Calculated properties

## Ga<sub>4</sub>SiSb<sub>2</sub>Te (I-42m, #121)
r2SCAN's bands fitted to HSE06's (with spin-orbit coupling) results
band-gap energy of the bands employed, from HSE06 with spin-orbit coupling (SOC): 0.88 eV